DFT results

NiSe$_{2}$ (Pa-3, no. 205) (-1.5% biaxial strain parallel to (111)) was studied in PBEsol, where its density of states within about 0.4 eV of the Fermi level equals 0.584 states/eV per atom, its energy relative to the unstrained cell equals 4.419 meV/atom and its mean in-plane stress, positive in tension equals -2.878 GPa.